Computed values

At the r2SCAN+rVV10 level, the reaction SiH3CH3(g) → SiH2CH3* + H* (dissociative adsorption; SiH2CH3 goes to the C atom and H to the Si atom) at an atom of a step's edge and the lower terrace's nearest (bare Si and bare C) on otherwise hydrogen-covered (0001̄) face of 4H-SiC with bilayer steps (slab model with a 2.62 nm² lateral cell) (remark: not checked against measurements) shows an adsorption energy of the reactant before it reacts (negative values mean binding) of -0.60 eV, a reaction energy ΔE, separated reactants → product of -2.66 eV and a product energy referenced to the separated reactants, at the energetically preferred site found of -3.36 eV.
At the r2SCAN+rVV10 level, N_Zr in freestanding 1L ZrNCl (β phase) (remark: one charge is never the lowest in HSE06 (negative U); such values missed their lab check) shows a (0/+) charge transition level above the VBM of 1.34 eV, a (0/+) charge transition level below the CBM of 0.85 eV, a vacuum-aligned ε(+1/0) of -5.60 eV, a (-/0) charge transition level above the VBM of 0.81 eV, a (-/0) charge transition level below the CBM of 1.38 eV and a vacuum-aligned ε(0/-1) of -6.14 eV.
According to optB88-vdW//r2SCAN+rVV10, butylphosphonic acid adsorbed on a-WO₃ with 4.1 OH/nm² (W native oxide model) (1.46 nm² of surface per supercell) (remark: not checked against measurements; one patch of a glass that a learned potential made) has a molecular adsorption energy (negative if bound) of -1.75 eV.
According to DFT-r2SCAN, a Ge vacancy near the pseudomorphic Si₀.₅Ge₀.₅/Si(001) interface (at a depth of 3.5 Å in the Si₀.₅Ge₀.₅ from interface 1, with 2 Ge + 2 Si as nearest neighbors) (remark: one site in one model; shallow levels aren't counted; a nearby site is lower; a lower state of another sort isn't counted) has a most stable defect charge state with the Fermi energy at the valence-band maximum of Si₀.₅Ge₀.₅ of 0.00 e and a stable defect charge state at E_F = E_C of Si₀.₅Ge₀.₅ of -2 e.
At the DFT-HSE06 level, the Cu_Zr defect in monoclinic zirconium(IV) oxide (P2₁/c) (charge +2, spin 3/2, about C1 symmetry, nucleus: O with 3 Zr at 2.08 to 2.16 Å, 6.09 Å from the atom with the most spin) (remark: a lower, rearranged state exists; the ground state is unsure) shows a site-projected net spin of p character (PAW sphere) of 0.043 electrons.
At the DFT (LDA) level, polar orthorhombic Hf₀.₅Zr₀.₅O₂ with Si substituting for 6.25% of the cations (single-domain (001) epitaxial film at -3% in-plane biaxial strain, single Hf₁₅Zr₁₅Si₂O₆₄ SQS, 1 ∥ long axis, 3 ∥ polarization defined relative to the fluorite phase) (remark: not checked against measurements) shows a piezoelectric modulus e31 of -0.45 C m⁻², a piezoelectric modulus e32 of -1.65 C m⁻², a piezoelectric modulus e15 of 0.09 C m⁻² and a piezoelectric modulus e24 of 0.89 C m⁻².
According to DFT-HSE06, an N dangling bond (backed by two Si and one Al) near the interface of Si3N4 on the polar faces of Al0.25Ga0.75N (1.1 Å into the amorphous Si3N4 from interface 1, the metal face, (0001), of Al0.25Ga0.75N against Si3N4) (remark: one site in one model; the carrier is trapped on other atoms nearby; this method missed its lab check) has a 0/-1 trap level above the Al₀.₂₅Ga₀.₇₅N valence band edge of 1.23 eV.
At the DFT-r2SCAN level, the asymmetric Σ9 (552)/(1̄1̄2) grain boundary with tilt axis [11̄0] in face-centered cubic rhodium shows a radius of the largest interstitial hole, to the nearest nucleus of 2.09 Å.